At the r2SCAN+rVV10 level, P63/mmc Zr(0001) on Fm-3m InTe(111) shows an interfacial work of separation of 2.40 J/m^2, a minimum distance across the interface d_min of 2.80 Å and a Φ(film) − Φ(substrate) of -0.704 eV.
According to r2SCAN+rVV10, P63/mmc BN(0001) on Immm CsO(010), fit 2 has an interfacial work of separation of 0.353 J/m^2, a minimum distance across the interface d_min of 2.89 Å and an interface dipole potential of 0.373 eV.
According to r2SCAN+rVV10, Fm-3m Ag(111) on I4/mmm Tb2O2Te(103) (remark: this method failed a lab check: work of separation) has an interfacial work of separation of 1.02 J/m^2.
According to r2SCAN+rVV10, rhombohedral SrCN2(01-12)/hexagonal GaN(11-20) has an interfacial work of separation of 0.911 J/m^2, a minimum distance across the interface d_min of 2.07 Å and an interface dipole potential of -1.80 eV.
At the r2SCAN+rVV10 level, P-62m Pd2Si(10-10) on Im-3m W(110) shows an interfacial work of separation of 4.35 J/m^2, a minimum distance across the interface d_min of 2.47 Å and a Φ(film) − Φ(substrate) of -0.265 eV.
According to r2SCAN+rVV10, cubic CaO(100)/cubic Si(100) has an interfacial work of separation of 1.01 J/m^2, a minimum distance across the interface d_min of 1.73 Å and an interface dipole potential of -3.35 eV.
At the r2SCAN+rVV10 level, cubic NbO(100)/hexagonal Ru(10-10) shows an interfacial work of separation of 5.35 J/m^2, a minimum distance across the interface d_min of 2.38 Å and a Φ(film) − Φ(substrate) of -1.65 eV.
At the r2SCAN+rVV10 level, rhombohedral KHoS2(0001)/orthorhombic Ta3N5(001) shows an interfacial work of separation of 0.703 J/m^2, a minimum distance across the interface d_min of 2.64 Å and an interface dipole potential of -2.95 eV.
According to r2SCAN+rVV10, rock-salt HoS(100)/cubic Fe4N(100) has an interfacial work of separation of 1.94 J/m^2, a minimum distance across the interface d_min of 2.25 Å and a Φ(film) − Φ(substrate) of -1.77 eV.
According to r2SCAN+rVV10, R-3m KLaS2(0001) on R-3m YOF(0001) has an interfacial work of separation of 0.167 J/m^2, a minimum distance across the interface d_min of 2.74 Å and an interface dipole potential of -0.400 eV.
At the r2SCAN+rVV10 level, Pnma FeB(001) on P42/mnm IrO2(101) shows an interfacial work of separation of 3.35 J/m^2, a minimum distance across the interface d_min of 1.36 Å and a Φ(film) − Φ(substrate) of -0.669 eV.
According to r2SCAN+rVV10, Fd-3m HfW2(100) on P6/mmm YSi2(10-11) has an interfacial work of separation of 4.35 J/m^2, a minimum distance across the interface d_min of 2.49 Å and a Φ(film) − Φ(substrate) of 0.0359 eV.